First-principles data

rhombohedral Al6WO12 (R-3)
functional: PBEsol
remark: without LO-TO splitting
highest-frequency Γ mode without LO–TO splitting: 879 1/cm

Mg2La2Cu2Si3Ge (C2)
functional: PET-MAD-S 1.6 (machine-learned potential)
remark: without LO-TO splitting
highest-frequency Γ mode without LO–TO splitting: 387 1/cm

hexagonal Ta2IrAl3 (P63/mmc)
functional: HSE06
computed band-gap energy: 0.0 eV

trigonal ordered Cs1.5K0.5Mo0.5W0.5O4 (P3m1)
functional: LDA
remark: doubtful: it includes the strain energy of another functional's geometry
enthalpy of formation: -2.4 eV atom⁻¹